## TiN (100), bare, tetrakis(dimethylamido)zirconium adsorbed, 1.16 nm² cell, gas at 10 Pa
transition-state theory on r2SCAN+rVV10 results
remark: not checked against measurements
log10 of the equilibrium fractional coverage by the intact molecule at 250 °C, ignoring reactions: 0.0

## clean RuAl(110) slab, surface Al atom (bonded to 6 Ru and Al, and to O of the adsorbate; 0.1 Å above the adsorbate-free surface's top heavy atom) beside intact adsorbed Ti(OMe)4, coverage 1.00 per nm²
PBEsol ΔSCF on r2SCAN+rVV10 geometries results
remark: its lab check passed, but had no case like this; its calibration, in a metal, may not carry over
E_B(Al 2p3/2) (E_F = 0, calibrated to one experimental line): 72.22 eV

## F on O's site in amorphous In-Ga-Zn oxide (In:Ga:Zn = 2:2:1), at an O site originally bonded to Ga at 1.88 Å, Ga at 1.93 Å, In at 2.13 Å
DD-PBE0 results
remark: a learned potential made the glass; not checked against measurements; one site in one model
E_CBM - E(+/−): -0.22 eV

## rock-salt magnesium oxide, O-site Br, charge +1, no free-carrier scattering, 1e20 defects/cm³
PBEsol (partly with r2SCAN force constants) + T-matrix and Boltzmann transport results
remark: the same calculation in r2SCAN missed its lab check on dopants that give free carriers
average phonon-defect scattering rate at 2 THz due to the mass difference only: 0.84 ns⁻¹
average phonon-defect scattering rate at 3 THz due to the mass difference only: 6.3 ns⁻¹
average phonon-defect scattering rate at 4 THz due to the mass difference only: 42 ns⁻¹
average phonon-defect scattering rate at 6 THz due to the mass difference only: 150 ns⁻¹
average phonon-defect scattering rate at 8 THz due to the mass difference only: 25 ns⁻¹
average phonon-defect scattering rate at 12 THz due to the mass difference only: 20 ns⁻¹

## a-SiO2 (4.1 OH/nm²), (cyclopentadienyl)tris(dimethylamido)hafnium adsorbed, 1.45 nm² cell
transition-state theory on rev-vdW-DF2//r2SCAN+rVV10 results
remark: not checked against measurements; one patch of a glass that a learned potential made; the slab has a lower form
Arrhenius parameter E_a of molecular desorption at 250 °C: 1.06 eV
log10 of the first-order rate constant for molecular desorption in s⁻¹ at 150 °C: 8.0
log10 of the first-order rate constant for molecular desorption in s⁻¹ at 250 °C: 10.4
log10 of the first-order rate constant for molecular desorption in s⁻¹ at 350 °C: 12.0

## low-density amorphous structure of InGaZnO4 at 5.53 grams per cubic centimetre, O atom (neighbours Ga at 1.85 Å (which has 4 O), Zn at 1.87 Å (3 O), Ga at 2.13 Å (5 O), In at 2.28 Å (6 O)), defect-free, quenched sample 3
r2SCAN ΔSCF results
remark: not checked against measurements; a learned potential made the glass
ΔE_B(O 1s) with respect to the pristine-film O average: 0.28 eV

## amorphous In-Ga-Zn oxide (In:Ga:Zn = 3:1:2), O atom (bonded to 1 In and 3 Zn at 1.92 to 2.14 Å), defect-free, quenched sample 3
HSE06 on r2SCAN geometries results
remark: such values missed their lab check; a learned potential made the glass
¹⁷O C_Q: 1.95 MHz

## Mo(C6H6)2 on the bare ruthenium (0001) surface, coverage 0.99 per nm², intact
r2SCAN+rVV10 results
remark: this method missed its lab check; partly dissociated, with a bond stretched by over 18%; at best metastable, as a reacted form is lower in r2SCAN+rVV10
adsorbate binding energy E_b (more negative = stronger binding): -3.22 eV